ordered Cd0.8Hg0.2S0.8Te0.2 (100) (Imm2, No. 44), slab thickness = 8.5 Å by HSE06 => average nearest-neighbor distance ⟨dNN⟩ 2.525 angstrom, film thickness t from the outermost nuclear positions 7.021 angstrom, smallest interatomic separation 2.478 angstrom
Fr2NaAsBr6 (110) (Fm-3m, No. 225), slab thickness = 15.6 Å by HSE06 => average nearest-neighbor distance ⟨dNN⟩ 2.875 angstrom, film thickness t from the outermost nuclear positions 15.89 angstrom, smallest interatomic separation 2.430 angstrom
Ge3Se4 (110) (C2/m, No. 12), slab thickness = 7.1 Å by PBEsol => average nearest-neighbor distance ⟨dNN⟩ 2.477 angstrom, film thickness t from the outermost nuclear positions 5.855 angstrom, smallest interatomic separation 2.402 angstrom
ordered In0.5Sc0.5N (010) (Pmc21, No. 26), slab thickness = 18.3 Å by r2SCAN => average nearest-neighbor distance ⟨dNN⟩ 2.097 angstrom, film thickness t from the outermost nuclear positions 16.20 angstrom, smallest interatomic separation 2.035 angstrom
Co2PdNi2, (10-11)-oriented film, film thickness ~9 Å, plane indexed on the ordered lattice, Cu replacing the outermost Pd atoms by PBEsol => average nearest-neighbor distance ⟨dNN⟩ 2.396 angstrom, vertical distance between the top and bottom atoms 7.562 angstrom, nearest-neighbor distance between a substituted site and the rest of the film 2.457 angstrom
Au2Ag (100) (Pnma, No. 62), slab thickness = 8.7 Å by r2SCAN => average nearest-neighbor distance ⟨dNN⟩ 2.823 angstrom, film thickness t from the outermost nuclear positions 7.238 angstrom, smallest interatomic separation 2.804 angstrom
Fr2Tl3I5 (010) (C2/m, No. 12), slab thickness = 5.1 Å by HSE06 => average nearest-neighbor distance ⟨dNN⟩ 3.379 angstrom, film thickness t from the outermost nuclear positions 2.896 angstrom, smallest interatomic separation 3.279 angstrom
HfTaSe2Te2 (P2/m), sheet, 3 layers by r2SCAN+D3(BJ) => average nearest-neighbor distance ⟨dNN⟩ 2.681 angstrom, vertical distance between the top and bottom atoms 16.88 angstrom, mean interlayer spacing ⟨d⟩ 6.599 angstrom
ordered Hf0.6Zr0.4S0.4Se1.6 (Cm, No. 8), nanosheet, 1-layer slab by r2SCAN+D3(BJ) => average nearest-neighbor distance ⟨dNN⟩ 2.622 angstrom, vertical distance between the top and bottom atoms 3.308 angstrom, a-axis lattice constant 3.753 angstrom, length of lattice vector b 32.42 angstrom
Rh5Ge3, (100)-oriented film, ~14 Å thick, outermost Rh replaced by Pt by PBEsol => average nearest-neighbor distance ⟨dNN⟩ 2.446 angstrom, vertical distance between the top and bottom atoms 12.22 angstrom, nearest-neighbor distance between a substituted site and the rest of the film 2.433 angstrom
SrCa2Zn2, (100)-oriented film, film thickness ~9 Å, plane indexed on the ordered lattice, Li replacing the outermost Ca atoms by PBEsol => average nearest-neighbor distance ⟨dNN⟩ 2.805 angstrom, vertical distance between the top and bottom atoms 6.934 angstrom, nearest-neighbor distance between a substituted site and the rest of the film 2.721 angstrom
CsTiTe2 (001) (C2/c, No. 15), slab thickness = 11.8 Å by HSE06 => average nearest-neighbor distance ⟨dNN⟩ 2.959 angstrom, film thickness t from the outermost nuclear positions 10.60 angstrom, smallest interatomic separation 2.525 angstrom
Pd2Si (P4/nmm), (100) surface, 3.7 Å film by r2SCAN => average nearest-neighbor distance ⟨dNN⟩ 2.382 angstrom, film thickness t from the outermost nuclear positions 2.143 angstrom, smallest interatomic separation 2.378 angstrom
CdZn2Se3 (10-10) (P31m, No. 157), slab thickness = 18.4 Å by HSE06 => average nearest-neighbor distance ⟨dNN⟩ 2.476 angstrom, film thickness t from the outermost nuclear positions 16.86 angstrom, smallest interatomic separation 2.390 angstrom
WTi2VC4, (11-20)-oriented film, ~8 Å thick, outermost Ti replaced by Nb by PBEsol => average nearest-neighbor distance ⟨dNN⟩ 2.055 angstrom, vertical distance between the top and bottom atoms 6.314 angstrom, nearest-neighbor distance between a substituted site and the rest of the film 2.058 angstrom
Sc4Ga2O (100) (I4/mmm, No. 139), slab thickness = 6.3 Å by r2SCAN => average nearest-neighbor distance ⟨dNN⟩ 2.415 angstrom, film thickness t from the outermost nuclear positions 4.518 angstrom, smallest interatomic separation 2.102 angstrom